First-principles data

crystal, system, method, remark, result
amorphous HfO2 with 6.7 OH per nm², "reaction RuCp2 → Ru(C5H5)* + C5H5* (RuCp2 = bis(cyclopentadienyl)ruthenium), 1.19 nm² cell", rev-vdW-DF2//r2SCAN+rVV10, r2SCAN+rVV10 missed its lab check on barriers; a higher saddle may lie on the way; a lower path may exist; crowded by its periodic images; one patch of a glass that a learned potential made; the saddle covers only part of the step; the saddle may be that of another motion, activation energy Ea referenced to the adsorbed state 2.81 eV; transition-state energy referenced to the reactants at infinite separation 1.92 eV
organosilicate glass (SiCOH) with 25% of the bridging O atoms replaced by CH2 (Si32C16O48H32 supercell), "reaction Si-C + HCl → Si-Cl + H-C of one molecule with one Si-C bond, at the bond with the lowest-energy activated complex found", r2SCAN on r2SCAN+rVV10 geometries, "barely checked against measurements; the glass is a bond-switching model; probably about 0.2 eV too low, to judge by coupled cluster on molecules", barrier to reaction from the molecule's energetically most favourable state beside the bond 1.41 eV